Computed values

ZnGaSnBi$_{3}$ in Imm2 was studied in DFT (PBEsol) (remark: without LO-TO splitting), where its highest phonon wavenumber at q = 0 (without LO–TO splitting) equals 175 cm⁻¹. Within DFT (PBEsol), CaLaPd$_{2}$Si$_{4}$ in Amm2 (remark: without LO-TO splitting) is found to have a highest phonon wavenumber at q = 0 (without LO–TO splitting) of 380 cm⁻¹.